Simulation summary

## Si0.5Ge0.5(100)-(2×1), with one H on each dimer atom, then modified (added O: 6.5 per nm²), recoil ejection of O from the surface, kick along the outward normal to the O atom, which has 2 O-Si bonds to the surface and lies 1.21 Å below the highest atom, 1.22 nm² cell at 0 K
r²SCAN results
pre-kick mean O-Si bond length to the surface: 1.62 Å
pre-kick Bader charge of the kicked O: -1.62 e